[derived from G0W0@HSE06] AgAs15O40 (C2), start: HSE06: ΔEg (G₀W₀ − HSE06) = 1.41 eV
[derived from G0W0@HSE06] ordered Rb0.5Na0.5S (P-62m): ΔEg (G₀W₀ − HSE06) = 1.62 eV